DFT results

| compound | symmetry | case | functional | remark | ΔE vs. P3m1 order [meV/atom] |
|---|---|---|---|---|---|
| Mo$_{2}$Cr$_{2}$CN$_{3}$ | P-3m1 | - | PBE | doubtful: it includes the strain energy of another functional's geometry | -0.158 |
| HfTiVN3 | P-3m1 | P-3m1 order with 0% unlike pairs | SevenNet-l3i5 (machine-learned potential) | - | -45.47 |
| In4Se3S | P-3m1 | P-3m1 order with 0% unlike pairs | PBEsol+D3 | doubtful: it includes the strain energy of another functional's geometry | -0.344 |
| ScAlN2 | Cm | - | SevenNet-l3i5 (machine-learned potential) | - | -26.08 |
| HfMoN$_{2}$ | P-3m1 | P-3m1 order with 25% unlike pairs | LDA | doubtful: it includes the strain energy of another functional's geometry | -13.60 |
| W$_{2}$S$_{3}$Se | P-3m1 | - | r²SCAN | doubtful: it includes the strain energy of another functional's geometry | 0.668 |
| MoSSe | P-3m1 | - | r2SCANh | doubtful: it includes the strain energy of another functional's geometry | 2.196 |
| HfNb$_{2}$Mo$_{3}$N$_{6}$ | P-6m2 | P-6m2 order with 33% unlike pairs | PBE | doubtful: it includes the strain energy of another functional's geometry | 9.119 |